{"compound": "ZnPtHfMg", "space_group": "F-43m", "system": "(001) biaxial strain, ε = +0.75%", "method": "LDA", "DOS near EF (about ±0.2 eV) [states/eV per atom]": 0.428, "average Fermi velocity [10⁵ m/s]": 4.204, "ΔE vs. the undeformed cell [meV/atom]": 0.842, "⟨σ∥⟩ (tension positive) [GPa]": 1.165}
{"compound": "Al2Co2Ti", "space_group": "I4/mmm", "system": "at 4 GPa", "method": "HSE06", "remark": "doubtful: it relaxed to a cell whose proportions differ from the given one's by over 8%", "DOS near EF (about ±0.2 eV) [states/eV per atom]": 0.434, "spin polarization near EF [%]": -19.27, "maximum atom-resolved spin moment [Bohr magnetons]": 1.834}
{"compound": "TiRh7", "space_group": "Fm-3m", "method": "vdW-DF3-opt1", "DOS near EF (about ±0.2 eV) [states/eV per atom]": 0.873, "G_Hill [GPa]": 158.8, "VRH-averaged elastic modulus E [GPa]": 398.7, "elastic stiffness coefficient c11 [GPa]": 424.6, "elastic stiffness coefficient c12 [GPa]": 195.7, "elastic stiffness coefficient c44 [GPa]": 197.7}
{"compound": "LaRh2PtB", "space_group": "P4/mmm", "method": "HSE06", "DOS near EF (about ±0.2 eV) [states/eV per atom]": 0.088}
{"compound": "AgGaY2", "space_group": "Fm-3m", "method": "optPBE-vdW", "DOS near EF (about ±0.2 eV) [states/eV per atom]": 0.801, "average Fermi velocity [10⁵ m/s]": 2.382}
{"compound": "TiBaSe3", "space_group": "P4mm", "method": "AM05", "DOS near EF (about ±0.2 eV) [states/eV per atom]": 0.259}
{"compound": "IrGdSi3", "space_group": "I4mm", "method": "PBEsol+SOC", "DOS near EF (about ±0.2 eV) [states/eV per atom]": 0.318, "maximum atom-resolved spin moment [Bohr magnetons]": 6.688, "max. abs. orbital moment on a single atom [Bohr magnetons]": 0.093}
{"compound": "SnAl7Ba2", "space_group": "P-4m2", "method": "r2SCAN+SOC", "DOS near EF (about ±0.2 eV) [states/eV per atom]": 0.232}
{"compound": "W5NbTa4", "space_group": "P4/mmm", "method": "r2SCAN+SOC", "DOS near EF (about ±0.2 eV) [states/eV per atom]": 0.698}
{"compound": "HfZrS3Te", "space_group": "P3m1", "system": "(0001) biaxial strain, ε = -0.5%", "method": "HSE06", "DOS near EF (about ±0.2 eV) [states/eV per atom]": 0.172}
{"compound": "MoNb2S6", "space_group": "R-3", "method": "vdW-DF-cx", "DOS near EF (about ±0.2 eV) [states/eV per atom]": 0.513}
{"compound": "ZnPdRhAl", "space_group": "F-43m", "method": "PBEsol", "DOS near EF (about ±0.2 eV) [states/eV per atom]": 0.435, "average Fermi velocity [10⁵ m/s]": 5.363}